DFT results

CaMgAl$_4$C$_4$ [P$\bar{3}$m1, No. 164] by r²SCAN => energy of formation -0.3 eV/atom
BiTh$_2$Te$_3$ [P$\bar{4}$m2, No. 115] by r²SCAN+rVV10 => energy of formation -1.1 eV/atom
Na$_2$InBO$_4$ [I$\bar{4}$, No. 82] by r²SCAN => energy of formation -2.0 eV/atom
LiAl3Sb2Te2 [P-4m2] by r²SCAN+rVV10 => energy of formation -0.5 eV/atom